Computed values

According to PBE+D2, Na2O in P63/mmc (at 0.5 GPa) has a computed minimum direct band gap of 1.584 eV.
Experimentally, Sc2O3 (Ia-3) has a band gap of 6.0 eV (approximate). According to r2SCAN, B-type Sc2O3 in C2/m has a computed minimum direct band gap of 4.364 eV.
According to HSE06@PBE, tetragonal HfZr2GeO8 in I-4 (+1% equibiaxial strain in (001), other strain components zero) has a computed minimum direct band gap of 6.233 eV.
According to r2SCAN, trigonal GeBiSb3Te7 in P3m1 has a computed minimum direct band gap of 0.276 eV.